BaSr3SbBr5 [Imm2], -0.8% biaxial strain in the (010) plane by PET-OMat-S (machine-learned potential) → V/N 38 A^3/atom
cubic PdAu7 [Fm-3m] by r2SCAN → V/N 17 A^3/atom